Calculated properties

Within HSE06 + one-dimensional multiphonon theory, the complex formed by an O interstitial and an O interstitial in InGaZnO4 [P2/m] (cation-ordered structure, total magnetic moment 1 μB for q = +1 and 0 μB for q = 0) (remark: one charge is never the lowest (negative U); the pair isn't bound at some charges; one vibration describes it poorly; other routes probably dominate; such values missed their lab check badly, and real capture can be far faster) is found to have a direct multiphonon-emission cross section for conduction-band electron capture at 300 K, q = +1 of 8.3e-17 cm², a direct multiphonon-emission cross section for conduction-band electron capture at 150 K, q = +1 of 6.2e-17 cm², a direct multiphonon-emission cross section for conduction-band electron capture at 450 K, q = +1 of 1.1e-16 cm², a Cn (300 K, direct multiphonon capture, defect charge q = +1 before capture) of 1.9e-09 cm³/s and a local Arrhenius activation energy of the electron-capture cross-section σn at about 300 K, trap charge +1 before capture of 0.02 eV.

The reaction AsHC(CH3)3* → AsH2* + CH2C(CH3)2(g) (β-hydride elimination; the group's β H atom goes to the As atom that bore the alkyl) at the two atoms of one dimer (Si-AsHC(CH3)3 and Si-H) on otherwise H-covered Si(001)-2×1 (2.36 nm² cell) was studied in transition-state theory on rev-vdW-DF2//r2SCAN+rVV10 (remark: not checked against measurements; a lower path may exist; a spin crossing wasn't calculated; a structure isn't fully relaxed; its electronic state is in doubt; the saddle may be that of another motion), where its log10 of k in 1/s for the activated step at a temperature of 400 °C equals 2.3, its log10 of k in 1/s for the activated step at a temperature of 600 °C equals 6.0, its log10 of k in 1/s for the activated step at a temperature of 800 °C equals 8.3 and its log10 of k in 1/s for the activated step at a temperature of 1000 °C equals 9.9.

zinc blende BeO with Mg on 8.33% of the cation sites (stress-free, one quasi-random Be44Mg4O48 cell) was studied in DFT-PBEsol (remark: not checked against measurements), where its ΔE relative to wurtzite equals 20.9 meV per formula unit.

Si-substituted InAlP2 (P-4m2, 12.5% of the In sublattice, dopant concentration 1.4×10²¹ cm⁻³) (ordered alloy, periodically repeated neutral dopants, lattice constants fixed at the undoped r2SCAN values, no SOC) was studied in LAK on r2SCAN geometries (remark: not checked against measurements; the Fermi level is uncertain; the sampled k-points may miss some valleys), where its EF − EC equals 0.339 eV.

Within BEEF-vdW on rev-vdW-DF2 geometries, an ordered monolayer of the phosphonic acid C11H26NO3P (R-PO(OH)2 → RPO3H* + ½ H2, R = 11-aminoundecyl) on Au(111) (clean surface) (packing density 4.58 molecules/nm², 1 per supercell) (remark: not checked against measurements; without the herringbone reconstruction) is found to have a SAM formation energy per molecule vs the unfunctionalized surface and gas-phase precursor (negative if exothermic) of -0.70 eV and a work function Φ of the uncoated substrate of 5.34 eV.

diffusion of the interstitial C along the Σ5 (310)[001] symmetric tilt grain boundary in fluorite NiSi2 was studied in DFT-r2SCAN (remark: not checked against measurements), where its migration barrier Em, [001] direction equals 1.88 eV, its migration barrier Em, [1-30] direction equals 2.01 eV, its lowest-direction migration energy relative to bulk equals 1.32 eV and its migration barrier in the easiest direction minus the bulk's, plus the segregation energy equals -1.01 eV.

the gas-phase dissociation MoCl5(hmds)⁺ (rearranged) → MoCl5 + hmds⁺ (rearranged) (hmds: bis(trimethylsilyl)amido) was studied in ωB97M-V//ωB97X-D3(BJ) (remark: not checked against measurements; the ion is at best metastable), where its dissociation energy at 0 K equals -0.64 eV.

Within DD-PBE0 on HSE06 geometries, a Hg-on-Si substitution in zinc blende Si0.5Ge0.5 (an ordered alloy, charge 0, spin 1, about C3v symmetry, nucleus: Si with 4 Ge at 2.39 to 2.41 Å, 2.39 Å from the atom with the most spin, mean of 6 alike) (remark: the ground state is unsure) is found to have a site spin magnetisation (Voronoi-cell integration) of 0.036 electrons.

Within HSE06 on r2SCAN geometries, an O atom (bonded to 2 Ga and 1 Zn; 3.03 Å from the defect) at interstitial H (charge -1; as a hydroxyl; nearest metals Ga at 2.3 Å, Ga at 2.5 Å, Ga at 2.6 Å, Zn at 2.6 Å and In at 2.6 Å) in amorphous In-Ga-Zn-O (In:Ga:Zn = 2:1:2) (remark: such values missed their lab check; a learned potential made the glass; metals trap two of the electrons, and in HSE06 such forms are almost never as stable as charge +1; includes a lasting rearrangement of the glass) is found to have a ¹⁷O quadrupole coupling constant (C_Q) of 5.58 MHz.

H_i in a-Ga-Sn-Zn-O (Ga:Sn:Zn = 1:2:4) (mean across sites) was studied in DFT-r2SCAN (remark: a learned potential made the glass; not checked against measurements), where its energy change from the hydride to a hydroxyl with two neighboring trapped electrons at charge -1 equals -1.02 eV.

gaseous MoCl5(NHtBu) (name: (tert-butylamido)pentachloromolybdenum) was studied in r2SCAN-D4//ωB97X-D3(BJ) (remark: not checked against measurements; the neutral has a lower form; this method's vertical and adiabatic electronic energies are in an impossible order, so at least one is poor), where its adiabatic electron affinity (anion is a weakly bound complex of fragments) equals 4.51 eV.

Within r2SCAN+rVV10, a bilayer of boron phosphide on MoSSe (Se-Mo-S from the bottom) in AbA Cb stacking (sites lettered from the bottom, anions in capitals, strained to a common lattice) (remark: not checked against measurements) is found to have a stacking energy relative to AbA Ba of -25.58 meV per unit cell, a distance from the top atomic plane of the lower layer to the bottom atomic plane of the upper layer of 3.349 Å, a Δφ (electrostatic potential in vacuum, above minus below) of -491.9 mV, an interlayer shear frequency ωS in the rigid-layer model of 28.3 cm^-1, an out-of-plane rigid-layer mode frequency of 56.0 cm^-1 and a 2D electron density lost by the bottom layer to the top layer of -9.82 ×10¹² cm⁻².